wurtzite GaN, (Sc_{Ga}–Nᵢ) defect complex, charge +1, spin 1, about Cs symmetry, nucleus: Ga with 4 N at 1.95 to 1.96 Å, 3.62 Å from the atom with the most spin / HSE / e²qQ/h for ⁶⁹Ga 1.66 MHz / EFG asymmetry parameter η 0.42 / atomic spin population (Voronoi partitioning) 0.000 electrons / Ns↑ − Ns↓ in the atom's PAW sphere -0.001 electrons / p-orbital spin population in the atom's PAW sphere -0.001 electrons
beta-Ga2O3 [C2/m], W on Ga's site, charge 0, spin 3/2, on the Ga site with 6 O at a mean 2.00 Å, about Cs symmetry, nucleus: Ga with 4 O at 1.82 to 1.86 Å, 3.4 Å from the atom with the most spin, mean of 2 alike / PBEsol on HSE06 geometries / e²qQ/h for ⁶⁹Ga 18.4 MHz / atomic spin population (Voronoi partitioning) 0.011 electrons